crystal & symmetry & system & functional & volume [Å³/atom] \\
\hline
In₄MgN₄O & Imm2 & - & r2SCAN+rVV10 & 14.8 \\
AlSiZr₂ & Amm2 & - & DFT (r2SCAN) & 18.8 \\
Ag₂CaO₄Sn & C2/c & - & r2SCAN+rVV10 & 14.9 \\
Ba₃K₂O₄ & R3̄m & - & DFT (r2SCAN) & 21.4 \\
Bi₂CoMn₄ & I4/mcm & - & DFT (r2SCAN) & 19.0 \\
RaLa2O4 & Pnma & - & DFT (r2SCAN) & 18.5 \\
Ba₃Mo₂O₉ & P6₃/mmc & - & r2SCAN+U & 15.6 \\
Li₂Mg₃₀O₃₉Zn₈ & P4̄m2 & - & DFT (r2SCAN) & 9.5 \\
AgBiCaSiY₄ & Fmmm & - & DFT-PBEsol & 25.9 \\
Si2O4Se & R-3m & - & DFT (r2SCAN) & 18.6 \\
CoSi₄Y₃ & P6̄2c & - & DFT (r2SCAN) & 20.4 \\
Cs3Ga13As10 & R-3 & no spin & r2SCAN+rVV10 & 24.4 \\
As₄Ca₅Cu₂Ga₂S₂ & R3m & - & r2SCAN+rVV10 & 21.6 \\
Ag₂BaGeS₃Se & Cm & - & DFT (r2SCAN) & 24.4 \\
C₁₃O₂Sr₂ & P321 & - & r2SCAN+rVV10 & 12.1 \\
MoRhSi2 & P21 & - & DFT (r2SCAN) & 13.7 \\
La₂Pb₆Pd & Fm3̄m & - & DFT (r2SCAN) & 29.6 \\
Cu16Se3S5 & P2 & - & DFT (r2SCAN) & 15.2 \\
AlNi₁₂Ti₃ & Im3̄m & - & DFT (r2SCAN) & 11.3 \\
AgBiMnO₆Te & P2₁ & - & hybrid DFT (HSE06) & 12.8 \\
GeMn₄Pb & P4/nmm & - & DFT (r2SCAN) & 17.3 \\
PrMnB4 & Pbam & - & DFT (r2SCAN) & 10.7 \\
Hf₅O₉S & P2₁/c & - & DFT (r2SCAN) & 11.6 \\
AsRuSe & P2₁/c & - & r2SCAN+rVV10 & 17.5 \\
ReRu₂ScSi₄ & P1̄ & - & DFT (r2SCAN) & 14.5 \\
CuAu-type In₀.₅Ga₀.₅As & - & - & r2SCAN+rVV10 & 25.2 \\
Be₂C₂Si & P4̄m2 & - & DFT (r2SCAN) & 8.2 \\
AlRuSb & Cmce & - & r2SCAN+rVV10 & 18.4 \\
LaS₂U & R3̄m & - & DFT (r2SCAN) & 23.9 \\
NaFeAs2O7 & C2 & - & r2SCAN+U & 12.3 \\
B₂Li₃N₂ & Immm & - & r2SCAN+rVV10 & 7.8 \\
LiTiV2F15 & R3c & no spin & r2SCAN+U+rVV10 & 12.3 \\